Task: estimate the r2SCAN ΔSCF on r2SCAN+rVV10 geometries result for a surface Ru atom (bonded to 2 H and 9 Ru, and to Si of the adsorbate; 0.1 Å above the adsorbate-free surface's top heavy atom; one of 2 alike) beside intact adsorbed SiCl2 on H_fcc/Ru(0001) at θ_H = 1 (coverage 0.99 per nm²) (remark: its lab check passed, but had no case like this; a bond of the surface opens).
Answer: core-level Ru 3d5/2 binding energy (from the Fermi level, calibrated to one measured line) 279.80 eV, core-level Ru 3d5/2 binding-energy shift (relative to the substrate's own line) -0.20 eV, initial-state part of the Ru 3d5/2 shift (relative to the substrate's own line) -0.28 eV and final-state (screening) part of the Ru 3d5/2 shift (relative to the substrate's own line) 0.08 eV